Simulation summary

At the r²SCAN + SOC level, electrons as charge carriers in ordered Cd0.75Zn0.25O (No. 65) (remark: The undoped crystal's own electrons and holes change the coefficient by 10 μV/K or more up to 10¹⁸ per cm³ at 300 K, up to 10¹⁹ at 600 K and up to 10¹⁹ at 900 K, and the second set's often at heavier doping and lower temperature too. Those values hang on the gap, and on giving electrons and holes the same relaxation time. r2SCAN usually makes a gap too narrow. HSE06 gives these bands a gap of 0.92 eV) shows a Seebeck coefficient at 900 K (doping 1e+18 per cm³) of -36 μV/K, a Seebeck coefficient at 900 K (doping 1e+19 per cm³) of -54 μV/K and a Seebeck coefficient at 900 K (doping 1e+20 per cm³) of -75 μV/K.
At the HSE06 + SOC level, electrons in RbGeBr3 (Pna21) shows a Seebeck coefficient at 900 K (doping 1e+18 per cm³) of -680 μV/K, a Seebeck coefficient at 900 K (doping 1e+19 per cm³) of -483 μV/K, a Seebeck coefficient at 900 K (doping 1e+20 per cm³) of -296 μV/K and a Seebeck coefficient at 900 K (doping 1e+21 per cm³) of -139 μV/K.
According to r²SCAN + SOC, holes in Sr2Bi (No. 139) (remark: The undoped crystal's own electrons and holes change the coefficient by 10 μV/K or more up to 10²⁰ per cm³ at 300 K, up to 10²¹ at 600 K and up to 10²¹ at 900 K, and the second set's often at heavier doping and lower temperature too. Those values, of which some even have their sign reversed, hang on the overlap, and on giving electrons and holes the same relaxation time. r2SCAN can close a real gap. HSE06 gives these bands no gap) has a Seebeck coefficient at 900 K (doping 1e+18 per cm³) of -12 μV/K, a Seebeck coefficient at 900 K (doping 1e+19 per cm³) of -12 μV/K, a Seebeck coefficient at 900 K (doping 1e+20 per cm³) of -7 μV/K and a Seebeck coefficient at 900 K (doping 1e+21 per cm³) of 18 μV/K.
According to r²SCAN + SOC, electrons as charge carriers in Ba3SrNb2O9 (No. 164) has a Seebeck coefficient at 900 K (doping 1e+18 per cm³) of -780 μV/K, a Seebeck coefficient at 900 K (doping 1e+19 per cm³) of -582 μV/K, a Seebeck coefficient at 900 K (doping 1e+20 per cm³) of -383 μV/K and a Seebeck coefficient at 900 K (doping 1e+21 per cm³) of -185 μV/K.